Simulation summary

bulk BAs (F-43m) in which Zn substitutes for 6.25% of the B (N_Zn = 2.3×10²¹ cm⁻³), without spin-orbit coupling, periodic arrangement of neutral dopant atoms, undoped bulk r2SCAN cell dimensions by r2SCAN (remark: not checked against measurements; the mass is rough, as the band is strongly mixed) => zone-folding-corrected Fermi velocity ratio vF(doped)/vF(undoped band) 0.96